DFT results

| Crystal | Symmetry | System | Functional | Remark | Result | measured |
|---|---|---|---|---|---|---|
| c-silicon | - | substitutional Mn atom (Mn$_\text{Si}$), spin state with total moment 3 μB for defect charge 0 and 4 μB for defect charge -1 | r²SCAN | may be a broken-symmetry spin state; such values missed their lab check | reorganisation energy λ for q = 0, starting at the q = -1 equilibrium geometry 0.07 eV; Huang–Rhys factor in charge state 0, starting from the geometry of charge state -1 3.7; effective phonon energy ħΩ in charge state 0, along the 0/-1 configuration coordinate 18 meV; reorganisation energy λ for q = -1, starting at the q = 0 equilibrium geometry 0.08 eV; Huang–Rhys factor in charge state -1, starting from the geometry of charge state 0 4.2; effective phonon energy ħΩ in charge state -1, along the 0/-1 configuration coordinate 19 meV | - |
| C54 TiSi2(001) under a thin melt-quenched SiC layer | - | layer of 45 atoms per nm², mean of 2 samples, 157 Å² surface cell, with a the shortest axis and c the longest | PBEsol + Boltzmann transport | the same calculation in r2SCAN missed its lab check on pure metals; a learned potential made the layer; the bare face reconstructs in this cell | diffuse scattering fraction 1 - p (0 for specular scattering) 0.779; (ρ$_{film}$ − ρ$_0$)·t/2 for a thick film with two identical surfaces, averaged over current directions 12.85 μΩ cm nm; one surface's contribution to (ρ − ρ$_0$)d in a thick film with current along [100] 14.29 μΩ cm nm; one surface's contribution to (ρ − ρ$_0$)d in a thick film with current along [010] 11.40 μΩ cm nm | - |
| thermal ALD of TiSi2 on Si-terminated C54-TiSi2(111) from Ti(CH3)2Cp2, then SiHCl3, then H2 | - | doses: 10 Pa for 2 s then 100 Pa for 10 s then 100 Pa for 10 s, with 5 s purges | a mean-field microkinetic model on optB88-vdW//rev-vdW-DF2 (worse than guessing on published processes) | this model missed its lab check; the model has no sink for the precursor's carbon, so any that stays limits growth; saturation is unsure, as dense layers rebuild the surface; etching, with solid C favoured; that may be false, as this functional puts deposition too far uphill; the amount may depend on the film's assumed reach | net growth per cycle of silicon at a deposition temperature of 300 °C -10 atoms/nm²; net growth per cycle of titanium at a deposition temperature of 300 °C -5.0 atoms/nm²; net growth per cycle of silicon at a deposition temperature of 400 °C -10 atoms/nm²; net growth per cycle of titanium at a deposition temperature of 400 °C -5.0 atoms/nm² | - |
| a-InGaZnO$_4$ (low density, 5.53 g/cc) | - | In atom (bonded to 6 O; 3.98 Å from the defect) at an O vacancy holding one H (charge -1; as H on metal; the missing O was bonded to 4 In; nearest metals In at 1.9 Å, In at 2.0 Å, In at 2.5 Å, In at 2.7 Å and Ga at 3.6 Å) | LAK on r²SCAN geometries | such values missed their lab check, which had only other elements; a learned potential made the glass; metals trap two of the electrons, and in HSE06 such forms are almost never as stable as charge +1; includes a lasting rearrangement of the glass | ¹¹⁵In NMR quadrupolar coupling parameter C_Q 173 MHz | - |
| dissociative electron ionisation of an isolated GeBr$_3$I molecule into GeBr$_2$I⁺, atomic bromine and 2 outgoing electrons | - | - | r²SCAN-D4//ωB97X-D3(BJ) | not checked against measurements | thermodynamic threshold energy at 0 K 10.94 eV | - |
| gas-phase EI fragmentation SnH$_2$Br + e⁻ → [SnH$_2$]⁺ (ion–neutral complex) + Br + 2e⁻ | - | - | r²SCAN-D4//ωB97X-D3(BJ) | not checked against measurements | thermodynamic threshold energy at 0 K 10.37 eV | - |
| TiO$_2$/GeO$_2$ superlattice (rutile phase, (100) stacking) | - | 2 and 2 cation planes in turn, stress-free, space group Pmn21, the ideal rutile cell's axes | r²SCAN+rVV10 | not checked against measurements; undoped rutile TiO2 comes out much too soft | average polar displacement of Ti along a 0.000 Å; b component of the average Ti polar displacement 0.030 Å; average polar displacement of Ti along c 0.000 Å; ionic polarisation using formal charges 5.3 μC/cm2 | - |
| gaseous ZnH(iPr) | - | name: hydrido(isopropyl)zinc | PBE0-D3(BJ)//ωB97X-D3(BJ) | not checked against measurements | vertical ionization energy 8.79 eV; IE_ad 8.16 eV | - |
| intermediate in the aqueous cleavage of the B-O bond of B(OH)2-OSi(OH)3 (a cluster model of borosilicate glass) by water (helped by HF) | - | 3 further explicit waters, etchant at 1 mol/L, associative path; at this point: adduct | B3LYP-D4/C-PCM | - | length of the B–O bond to the leaving group 1.442 Å | - |
| clean Cu(111) surface | - | H2 adsorbed on a full inhibitor layer of methanesulfonic acid (bound by MeSO3H → CH3SO3* + ½ H2; 5.4 per nm²), 1.48 nm² of surface per supercell | r²SCAN+rVV10 | this method missed its lab check on layers' densities and losses | non-dissociative adsorption energy (negative if bound) -0.01 eV | - |
| InAs | F-43m | interstitial He at the antiphase boundary on (110), after sliding sideways from the ideal structure, charge 0 | PBEsol on r²SCAN geometries | not checked against measurements | segregation energy for the most stable site in the planar fault, with negative values meaning binding -0.012 eV; segregation energy at the lowest-energy site near the fault (negative = bound) -0.035 eV | - |
| amorphous SiO2 with 4.1 OH per nm² | - | N atom (in C4H12N2Sn; bonded to 2 C and Sn; accepting an H bond from O) of the adsorbed product of the step O-H* + O-Sn(NMe2)3* → (O)2Sn(NMe2)2* + HNMe2 (earlier: Sn(NMe2)4 binds at O-H and loses NMe2 as HNMe2), coverage 0.69 per nm² | HSE06 ΔSCF on r²SCAN+rVV10 geometries | its lab check passed, but had no case like this; one small patch, and a learned potential made the glass; the surface is metastable, as it has a lower form; the product may have lower forms | N 1s core-electron binding energy (CEBE) from the adsorbate-free substrate's vacuum level on a scale anchored to one measured line 405.00 eV | - |
| HBr* → Br* + H* on Si-terminated NbSi$_2$(10$\bar{1}$2) | - | - | harmonic transition-state theory on rev-vdW-DF2 | this method missed its lab check on barriers; the saddle is mainly another motion than the bond's breaking | log10 k$_f$(200 °C) in s⁻¹ 11.6; log10 k$_f$(300 °C) in s⁻¹ 11.7; log10 k$_f$(400 °C) in s⁻¹ 11.8; log10 of the backward rate constant in site⁻¹ s⁻¹ at 300 °C and unit coverages -2.4; log10 of the reactive sticking coefficient at 300 °C -0.7 | - |
| elementary step Al(N(CH$_3$)$_2$)(CH$_3$)$_2$* → N(CH$_3$)$_2$* + Al(CH$_3$)$_2$* on Al$_3$Ta(110) with Al termination | - | - | harmonic transition-state theory on optB88-vdW//rev-vdW-DF2 | the same calculation in rev-vdW-DF2 missed its lab check on barriers | log10 k$_f$(200 °C) in s⁻¹ 4.5; log10 k$_f$(300 °C) in s⁻¹ 6.1; log10 k$_f$(400 °C) in s⁻¹ 7.2; log10 of the backward rate constant in site⁻¹ s⁻¹ at 300 °C and unit coverages 8.0; log10 of the reactive sticking coefficient at 300 °C 0.0 | - |
| O at the coincidence interface of Cu(111) with two sheets of graphene | - | one solute atom per 0.66 nm², matched at 12:13 surface cells, rotated by 16.1°, graphene strained by -1.5% and -1.5% | rev-vdW-DF2 | not checked against measurements; an idealized interface, with no sites tried inside the graphene | E$_{seg}$ at the most stable segregation site, relative to an interstitial site in bulk Cu (negative if bound) -1.58 eV | - |
| amorphous mixed oxide of indium, gallium and zinc in the atomic proportions 5:1:3 | - | In atom (bonded to 6 O at 2.11 to 2.39 Å), melt-quench model no. 4, without defects | LAK on r²SCAN geometries | such values missed their lab check, which had only other elements; a learned potential made the glass | ¹¹⁵In NMR quadrupolar coupling parameter C_Q -95 MHz | - |
| orthorhombic nickel monosilicide | Pnma, No. 62 | (201) slab, outer planes as cut: Si/Si/Ni/Si at depths of 0.0/0.3/0.6/0.8 Å, axes: 5.2 × 3.4 × 5.6 Å | r²SCAN+rVV10//rev-vdW-DF2 | not checked against measurements | vacuum work function 4.90 eV | NiSi (Pnma): work function = 4.7 eV |
| oxygen interstitial (O_i) in a-In-Ga-Zn-O with In:Ga:Zn = 2:1:1 | - | site that at defect charge 0 hosts a peroxo group, with three O–In bonds of 2.25, 2.27 and 2.28 Å from one O and two of 2.15 and 2.59 Å from the other | r²SCAN | a learned potential made the glass; not checked against measurements, and a related check on crystals missed; the RPA puts such levels lower in energy; one site in one model | (2−/0) defect level below the bottom of the conduction band 1.06 eV | - |
| O$_3$/Si$_{0.5}$Ge$_{0.5}$(100)-p(2×2), bare surface, buckled dimers | - | coverage 0.82 per nm², reacted: split into 3 × O (on Si), 2 O-O bonds opened | RPBE-D3//r²SCAN+rVV10 | the same calculation in r2SCAN+rVV10 missed its lab check; one random arrangement of the alloy; other products may be lower | reaction energy for chemisorption from the gas, with reaction at the surface (negative = exothermic) -11.16 eV | - |
| amorphous mixed oxide of indium, gallium and zinc in the atomic proportions 3:2:1 | - | In atom (bonded to 6 O at 2.08 to 2.46 Å), melt-quench model no. 1, without defects | r²SCAN | such values missed their lab check, which had only other elements; a learned potential made the glass | ¹¹⁵In NMR quadrupolar coupling parameter C_Q 259 MHz; quadrupolar asymmetry parameter η$_Q$ 0.17 | - |
| YSi | Cmcm | interstitial Y | r²SCAN | - | point-defect relaxation volume from a 192-site supercell calculation 25.7 Å³; nearest defect atom–Y distance 2.63 Å; QTAIM charge of the Y defect atom 0.64 e | - |
| CHCOH adsorbed on Ir(211) | - | - | rev-vdW-DF2 | - | shortest adsorbate-to-substrate C–Ir bond distance 2.08 Å; d(C–H) in the adsorbate 1.10 Å; C-C bond length of the adsorbed species 1.46 Å; d(C–O) in the adsorbate 1.36 Å; d(O–H) in the adsorbate 0.98 Å | - |
| cyclo[C(CH$_2$CH$_3$)CH$_2$CH$_2$CH$_2$CH]* → cyclo[C(CH$_2$CH$_3$)CH$_2$CH$_2$CHCH]* + H* on Al/Ir-terminated IrAl(110) | - | - | RPBE//rev-vdW-DF2 | the reactant is unbound in this method, so this means little | E$_a$ from the adsorbed reactant 0.77 eV | - |
| hydroxylated (010) surface of β-Ga$_2$O$_3$ with OH densities of 5.8 nm⁻² (terminal) and 5.8 nm⁻² (bridging) | - | O atom (in ClMoO2; bonded to Mo) of the adsorbed product of the step O-H* + MoO2Cl2 → O-MoO2Cl* + HCl, coverage 0.73 × 10¹⁴ cm⁻² | PBEsol ΔSCF on r²SCAN+rVV10 geometries | not checked against measurements; the product may have lower forms | O 1s core-electron binding energy shift (ΔCEBE) relative to O bound to Mo in an isolated MoO$_2$Cl$_2$ molecule -2.34 eV | - |